DFT results

TiCo2Al2 in R3m, No. 160, (11-20)-oriented surface, 6.9 Å thin film
functional: DFT-r2SCAN
remark: doubtful: the cells may differ in a second way, such as a distortion that only some of them made, so their differences needn't come from the stated change
mean density of states in a window of roughly ±0.2 eV centred on E_F: 0.731 states/eV per atom
DOS spin polarization near E_F: -18.13 %
largest single-site spin moment (m_max): 1.564 μB

ZrTa2WC4 in R3m, No. 160
functional: DFT-PBEsol
calculated bandgap energy: 0.00 eV